Calculations on a Pd dopant on a Hf site in monoclinic hafnium oxide (P2_1/c) (μ_tot(q = -1) = 1 μB, μ_tot(q = -2) = 0 μB, q = -2 in a metastable atomic configuration) with r²SCAN (remark: a lower electronic state was found; such values missed their lab check) yield a PL band width W(0 K) for electron capture by the -1 state of 0.49 eV.